Calculated properties

hafnon (hafnium(IV) silicate), defect pair of Si on the Hf site and Si on the Hf site, charge +2, spin 1, about C1 symmetry, nucleus: Si with 4 O at 1.60 to 1.70 Å, 1.7 Å from the atom with the most spin; PBEsol on HSE06 geometries (remark: the isotropic part lacks core polarization); Fermi-contact hyperfine coupling a for silicon-29 14.9 MHz; axial component b of the ²⁹Si hyperfine tensor (A∥ = a + 2b) -0.32 MHz
4H-carborundum (space group P6_3mc, No. 186), defect pair of a Ti-on-Si substitution and a C self-interstitial, 4H polytype, charge -1, spin 1/2, on the quasi-cubic site of Si, about Cs symmetry, nucleus: Si with 4 C at 1.71 to 1.87 Å, 1.71 Å from the atom with the most spin; HSE (remark: the isotropic part lacks core polarization); Fermi-contact hyperfine coupling a for silicon-29 25.0 MHz; axial component b of the ²⁹Si hyperfine tensor (A∥ = a + 2b) 0.66 MHz
beta-trisilicon tetranitride, Ir-on-Si substitution, charge -2, spin 1/2, about C1 symmetry, nucleus: Si with 4 N at 1.63 to 1.77 Å, 3.04 Å from the atom with the most spin; PBEsol on HSE06 geometries (remark: the ground state is unsure; the isotropic part lacks core polarization); Fermi-contact hyperfine coupling a for silicon-29 -12.8 MHz; axial component b of the ²⁹Si hyperfine tensor (A∥ = a + 2b) -1.02 MHz
c-elemental silicon, defect pair of a substitutional Se impurity and the H interstitial, charge 0, spin 1/2, about C3v symmetry, nucleus: Si with 4 Si at 2.36 Å, 5.86 Å from the atom with the most spin, mean of 6 alike; PBEsol on HSE06 geometries (remark: the cell is far too small for this state; the isotropic part lacks core polarization); Fermi-contact hyperfine coupling a for silicon-29 -14.4 MHz; axial component b of the ²⁹Si hyperfine tensor (A∥ = a + 2b) -0.45 MHz
alpha-quartz silicon(IV) oxide (space group P3_221, No. 154), defect pair of a Mg-on-Si substitution and a S-on-O substitution, charge +1, spin 1/2, about C1 symmetry, nucleus: Si with 3 O at 1.59 to 1.61 Å and 1 S at 2.32 Å, 2.32 Å from the atom with the most spin; PBEsol on HSE06 geometries (remark: this charge is never the stable one; the isotropic part lacks core polarization); Fermi-contact hyperfine coupling a for silicon-29 13.3 MHz; axial component b of the ²⁹Si hyperfine tensor (A∥ = a + 2b) -0.95 MHz
zinc-blende SiGe, Ag-on-Si substitution, an ordered alloy, charge -1, spin 1, about C3v symmetry, nucleus: Si with 4 Ge at 2.40 Å, 7.84 Å from the atom with the most spin, mean of 6 alike; r2SCAN on HSE06 geometries (remark: the ground state is unsure; the isotropic part lacks core polarization); Fermi-contact hyperfine coupling a for silicon-29 -6.68 MHz; axial component b of the ²⁹Si hyperfine tensor (A∥ = a + 2b) -1.22 MHz
α-aluminum(III) oxide, defect pair of a Si-on-Al substitution and an Y-on-Al substitution, charge 0, spin 1/2, about C3 symmetry, nucleus: Si with 3 O at 1.71 Å, part of the defect and with the most spin; HSE (remark: this charge is never the stable one; the isotropic part lacks core polarization); Fermi-contact hyperfine coupling a for silicon-29 -1873 MHz; axial component b of the ²⁹Si hyperfine tensor (A∥ = a + 2b) -50.1 MHz
cubic yttrium sesquioxide (space group Ia-3, No. 206), defect pair of a Si-on-Y substitution and the H interstitial, charge +1, spin 1/2, on the Y site with 6 O at a mean 2.28 Å, about C1 symmetry, nucleus: Si with 3 O at 1.66 to 1.67 Å, part of the defect and with the most spin; PBEsol on HSE06 geometries (remark: this charge is never the stable one; the isotropic part lacks core polarization); Fermi-contact hyperfine coupling a for silicon-29 -818 MHz; axial component b of the ²⁹Si hyperfine tensor (A∥ = a + 2b) -43.0 MHz